Calculated properties

| formula | symmetry | functional | result |
|---|---|---|---|
| D022 NbGa₃ | - | r²SCAN | field gradient Vzz (Nb) -6.41 ×10²¹ V/m²; field gradient's asymmetry (Nb) 0.00; quadrupole coupling size (Nb) 49.6 MHz; highest NQR line (Nb) 8.27 MHz |
| La₄Rh₆O₁₉ | I23 | r²SCAN | field gradient Vzz (La) 5.10 ×10²¹ V/m²; field gradient's asymmetry (La) 0.00; quadrupole coupling size (La) 25.4 MHz; highest NQR line (La) 5.45 MHz; field gradient Vzz (Rh) -6.86 ×10²¹ V/m²; field gradient's asymmetry (Rh) 0.42 |